{"compound": "α-quartz SiO₂", "space_group": "#154", "system": "S(O)-Ga(Si) complex, charge +2, C1 symmetry, local vibrational mode: the only one, mainly a stretch of O-S, in a phonon gap", "method": "PBEsol at r²SCAN's lattice", "remark": "its lab check passed, but had no case like this; may lie within the host's longitudinal optical band", "harmonic wavenumber ν̃ [cm⁻¹]": 866}